According to r²SCAN+SOC, Zr2TaNb5N5 (#25) has a DOS within ~0.4 eV of EF of 0.549 states/eV per atom.

According to rSCAN, Be5Fe2Al4 (#12) has a DOS within ~0.4 eV of EF of 0.354 states/eV per atom.

According to r²SCAN+rVV10, RuCoAl2 (#166) has a DOS within ~0.4 eV of EF of 0.554 states/eV per atom.

According to DFT-PBEsol, Pt substituting for Ir in A15 Ti3Ir (Pm-3n) (1 in 8) has a DOS within ~0.4 eV of EF of 1.316 states/eV per atom.

At the WC level, the (010) surface of orthorhombic NiGe (Pnma) (6.9 Å film) shows a DOS within ~0.4 eV of EF of 0.518 states/eV per atom.

According to BLYP, TiSi (Cmmm) has a DOS within ~0.4 eV of EF of 0.604 states/eV per atom.

According to DFT-PBE, In (I4/mmm) has a DOS within ~0.4 eV of EF of 0.417 states/eV per atom.

At the DFT (LDA) level, Si4CGe3 (#38) shows a DOS within ~0.4 eV of EF of 0.143 states/eV per atom.

According to DFT-PBE, the neutral Si vacancy in CoNi3Si8 (#221) (24-atom cell) has a DOS within ~0.4 eV of EF of 0.277 states/eV per atom.

At the optB88-vdW level, Bi substituting for Ta (next to 3 S and 3 Se) in TaWS2Se2 (P3m1) (1 in 6) shows a DOS within ~0.4 eV of EF of 0.314 states/eV per atom.

According to DFT (LDA), S substituting for P in CaCuP (P63/mmc) (1 in 8) (remark: doubtful) has a DOS within ~0.4 eV of EF of 0.241 states/eV per atom.

At the AM05 level, the neutral Ba vacancy (site 2 of 2) in Ba3CaRu2O9 (#164) (30-atom cell) (remark: doubtful) shows a DOS within ~0.4 eV of EF of 0.527 states/eV per atom.